First-principles data

SevenNet-0 (machine-learned potential) predicts that ordered Mg0.4Zn0.6O (space group Imm2, #44) has an enthalpy of formation of -1.9 eV per atom. PET-OMAD-S (machine-learned potential) predicts that Al6Cu3Ir (space group P3m1, #156) has an enthalpy of formation of -0.4 eV per atom. HSE06 hybrid DFT gives La5NiTe2 (space group Pbam, #55) (remark: doubtful: it includes the strain energy of another functional's geometry) an enthalpy of formation of -1.0 eV per atom. r²SCAN+D3(BJ) gives La6LuO2Y (space group Pmma, #51) an enthalpy of formation of -1.3 eV per atom.